First-principles data

## potassium copper iron fluoride (K₂CuFeF₆) (#225)
r2SCAN+U results
net spin moment: 0.00 μB per atom